Mg3Cd2Be2ZnS8 [P2] | TPSS (remark: doubtful: it includes the strain energy of another functional's geometry) | energy of mixing ΔE_mix (reference states: Mg3Cd2Zn3S8 and Mg3Cd2Be3S8, both in space group Cmm2): -7.527 meV atom⁻¹